DFT results

formula & space group & system & functional & calculated energy band gap [eV] \\
\hline
(110)-oriented NiCoZr$_2$Sb$_2$ surface & I-42d, no. 122 & 8.5 Å film & BEEF-vdW & 0.0 \\
NbHf$_4$C$_2$N$_3$ & I4mm, no. 107 & - & optPBE-vdW & 0.0 \\
BiSb$_7$S$_{12}$ & Pm, no. 6 & - & HSE06+D3 & 1.9 \\
(110)-oriented ZnBa$_2$ surface & I4/mmm, no. 139 & 14.3 Å film & HSE06 & 0.0 \\